First-principles data

polar orthorhombic (Pca21) ZrO2, clamped to the polar phase's (001) plane at -3% biaxial strain, in its own lowest orientation by r²SCAN+rVV10 → effective coordination number of Zr 6.7, average bond length lav of Zr 2.139 Å, effective coordination number of O 3.4, average bond length lav of O 2.137 Å